Calculated properties

We ran DFT-LDA on the neutral P self-interstitial (Pᵢ) in Al₇P₂As₅ in I4̄m2 (70-atom cell) and found that its total spin moment ms of the cell is 1 Bohr magnetons and its maximum local spin moment is 0.529 Bohr magnetons.

When Fe substituting for Ga (site 3 of 5) in Ga5AlAs3Sb3 in Pm (1 in 10) is calculated with DFT-LDA (remark: doubtful: the moment doesn't fit the electron count, so bands are partly filled on this k-mesh), the total spin moment ms of the cell is 3.221 Bohr magnetons and the maximum local spin moment is 2.633 Bohr magnetons.

We ran r²SCAN+rVV10 on a neutral Sr monovacancy (V_{Sr}) in SrB₂PbO₆ in R3̄ (40-atom cell) and found that its total spin moment ms of the cell is 2 Bohr magnetons and its maximum local spin moment is 0.139 Bohr magnetons.

When a neutral Sc vacancy in ScZn2SbO6 in R3 (40-atom cell) is calculated with r2SCAN meta-GGA, the total spin moment ms of the cell is 3 Bohr magnetons and the maximum local spin moment is 0.273 Bohr magnetons.

When In substituting for Ge (site 1 of 3) in CaGe2O5 in P-1 (1 in 8) is calculated with DFT-LDA, the total spin moment ms of the cell is 1 Bohr magnetons and the maximum local spin moment is 0.285 Bohr magnetons.

We ran r²SCAN+D3(BJ) on a neutral P vacancy (site 2 of 4) in InAl4P4As in Imm2 (30-atom cell) and found that its total spin moment ms of the cell is 1 Bohr magnetons and its maximum local spin moment is 0.063 Bohr magnetons.

We ran r²SCAN+rVV10 on a neutral Sn vacancy in Cs2BaSn2Te4 in C2/m (27-atom cell) (remark: doubtful) and found that its total spin moment ms of the cell is 0.335 Bohr magnetons and its maximum local spin moment is 0.163 Bohr magnetons.

We ran r²SCAN+D3(BJ) on Sn incorporated on the P sublattice (Sn_{P}) in BaSiP₂O₈ in C2/m (1 in 8) and found that its total spin moment ms of the cell is 1 Bohr magnetons and its maximum local spin moment is 0.582 Bohr magnetons.

When a neutral Ge monovacancy (V_{Ge}) in half-Heusler NbIrGe (48-atom cell) is calculated with r2SCAN meta-GGA, the total spin moment ms of the cell is 2 Bohr magnetons and the maximum local spin moment is 0.141 Bohr magnetons.

We ran r2SCAN meta-GGA on Cl incorporated on the S sublattice (Cl_{S}) (next to 3 Mg and 1 Zn) in MgZn₂S₃ in P6₃mc (16.7% Cl) (remark: doubtful: the moment doesn't fit the electron count, so bands are partly filled on this k-mesh) and found that its total spin moment ms of the cell is 0.714 Bohr magnetons and its maximum local spin moment is 0.118 Bohr magnetons.

When Pb substituting for Al (site 2 of 3) in Ga5Al3As8 in R3m (1 in 9) is calculated with TM (remark: doubtful), the total spin moment ms of the cell is 0.347 Bohr magnetons and the maximum local spin moment is 0.041 Bohr magnetons.

When As incorporated on the Se sublattice (As_{Se}) in lithium hydrogen selenide (LiHSe) in Cc (1 in 24) is calculated with PBEsol+D3, the total spin moment ms of the cell is 1 Bohr magnetons and the maximum local spin moment is 0.646 Bohr magnetons.

When Co incorporated on the Ru sublattice (Co_{Ru}) in RuTlF₆ in R3̄ (1 in 4) is calculated with r2SCAN meta-GGA, the total spin moment ms of the cell is 11 Bohr magnetons and the maximum local spin moment is 1.816 Bohr magnetons.

When Mg substituting for Ti in anatase TiO2 in I41/amd (1 in 10) is calculated with DFT (PBEsol), the total spin moment ms of the cell is 1.997 Bohr magnetons and the maximum local spin moment is 0.171 Bohr magnetons.

We ran r2SCAN meta-GGA on Sb incorporated on the Te sublattice (Sb_{Te}) (4-fold site) in CsAlTe₂ in C2 (1 in 16) and found that its total spin moment ms of the cell is 1.001 Bohr magnetons and its maximum local spin moment is 0.308 Bohr magnetons.

We ran r2SCAN meta-GGA on a neutral Cs monovacancy (V_{Cs}) in cesium hexachloroplumbate(IV) (Cs₂PbCl₆) in P3̄ (27-atom cell) and found that its total spin moment ms of the cell is 0.998 Bohr magnetons and its maximum local spin moment is 0.076 Bohr magnetons.

We ran r²SCAN+SOC on O incorporated on the F sublattice (O_{F}) in PrSF in P4/nmm (12.5% O) and found that its total spin moment ms of the cell is 14.93 Bohr magnetons, its maximum local spin moment is 1.792 Bohr magnetons and its magnitude of the largest atomic orbital magnetic moment is 0.415 Bohr magnetons.

We ran rVV10 on Sb incorporated on the Se sublattice (Sb_{Se}) in plumboselite (Pb₃SeO₅) (1 in 4) and found that its total spin moment ms of the cell is 1 Bohr magnetons and its maximum local spin moment is 0.198 Bohr magnetons.

When As incorporated on the O sublattice (As_{O}) (site 3 of 3) in hexagonal perovskite Ba₅Ta₄O₁₅ (1 in 15) is calculated with LAK (remark: doubtful), the total spin moment ms of the cell is 0.500 Bohr magnetons and the maximum local spin moment is 0.197 Bohr magnetons.

We ran HSE06 hybrid DFT on Si incorporated on the O sublattice (Si_{O}) in rutile vanadium dioxide (25% Si) and found that its total spin moment ms of the cell is 2 Bohr magnetons and its maximum local spin moment is 1.460 Bohr magnetons.

We ran r2SCAN meta-GGA on a neutral Ni vacancy (site 2 of 4) in CoPd2Ni9 in P4/mmm (48-atom cell) (remark: doubtful) and found that its total spin moment ms of the cell is 38.03 Bohr magnetons.

We ran DFT (PBEsol) on Er incorporated on the Y sublattice (Er_{Y}) in YSnF₇ in P2₁ (1 in 4) and found that its total spin moment ms of the cell is 3 Bohr magnetons and its maximum local spin moment is 2.917 Bohr magnetons.

When a neutral Zn monovacancy (V_{Zn}) (site 3 of 4) in ordered Cd₀.₅Zn₀.₅O in Cm (32-atom cell) is calculated with BEEF-vdW (remark: doubtful: the moment doesn't fit the electron count, so bands are partly filled on this k-mesh), the total spin moment ms of the cell is 1.806 Bohr magnetons and the maximum local spin moment is 0.331 Bohr magnetons.

We ran HSEsol on a neutral La-on-Sr antisite defect (La_{Sr}) in Sr₃LaFe₄O₁₂ in Im3̄m (40-atom cell) and found that its total spin moment ms of the cell is 35 Bohr magnetons and its maximum local spin moment is 3.806 Bohr magnetons.

We ran DFT (PBEsol) on Re substituting for Ge in Ge2N2O in Cmc21 (25% Re) (remark: doubtful: the moment doesn't fit the electron count, so bands are partly filled on this k-mesh) and found that its total spin moment ms of the cell is 0.695 Bohr magnetons and its maximum local spin moment is 0.285 Bohr magnetons.

When Co incorporated on the Ir sublattice (Co_{Ir}) in LiSr₃IrO₆ in R3̄c (1 in 4) is calculated with r²SCAN+rVV10, the total spin moment ms of the cell is 8 Bohr magnetons.

When Bi incorporated on the Si sublattice (Bi_{Si}) in β-cristobalite silicon dioxide in I4̄2d (25% Bi) is calculated with WC, the total spin moment ms of the cell is 1 Bohr magnetons and the maximum local spin moment is 0.204 Bohr magnetons.

We ran optB86b-vdW on Ge incorporated on the P sublattice (Ge_{P}) in PH₄I in P4/nmm (1 in 8) (remark: doubtful: the moment doesn't fit the electron count, so bands are partly filled on this k-mesh) and found that its total spin moment ms of the cell is 0.710 Bohr magnetons and its maximum local spin moment is 0.052 Bohr magnetons.

We ran v2-sregTM on P incorporated on the Se sublattice (P_{Se}) in MgAl₂Se₄ in P4̄2m (1 in 16) and found that its total spin moment ms of the cell is 0.995 Bohr magnetons and its maximum local spin moment is 0.339 Bohr magnetons.

When the neutral Zn self-interstitial (Znᵢ) in ordered Mg₀.₅Zn₀.₅S₀.₇₅Te₀.₂₅ in P3m1 (32-atom cell) is calculated with r2SCAN meta-GGA (remark: doubtful), the total spin moment ms of the cell is 0.115 Bohr magnetons and the maximum local spin moment is 0.028 Bohr magnetons.

When a neutral As monovacancy (V_{As}) (next to 2 B and 2 Ga) in Ga₃B₂As₅ in Imm2 (50-atom cell) is calculated with DFT-LDA (remark: doubtful: the moment doesn't fit the electron count, so bands are partly filled on this k-mesh), the total spin moment ms of the cell is 0.833 Bohr magnetons and the maximum local spin moment is 0.059 Bohr magnetons.

When Rh incorporated on the Si sublattice (Rh_{Si}) in cubic calcium metasilicate perovskite in Pm3̄m (1 in 8) is calculated with BLYP, the total spin moment ms of the cell is 0.999 Bohr magnetons and the maximum local spin moment is 0.457 Bohr magnetons.